Computed values

PBEsol run on tetragonal HfZrB₂ (hafnium zirconium boride) (P4/mmm) finished: bulk modulus = 175 GPa